trigonal Ni$_{9}$Ga$_{2}$Ge [No. 164] by HSE -> density of states within about 0.4 eV of the Fermi level 0.216 states/eV per atom, spin polarisation near the Fermi level 27.01 %, largest spin moment on one atom 0.568 μB
tetragonal Ti$_{3}$NbPd$_{2}$ [No. 123] by optB88-vdW -> density of states within about 0.4 eV of the Fermi level 1.302 states/eV per atom
tetragonal Hf$_{2}$SiAsTe$_{2}$ [No. 115] by DFT-LDA -> density of states within about 0.4 eV of the Fermi level 0.248 states/eV per atom
trigonal Nb$_{3}$Sn$_{2}$S$_{5}$Se$_{5}$ [No. 156] by DFT-LDA -> density of states within about 0.4 eV of the Fermi level 0.410 states/eV per atom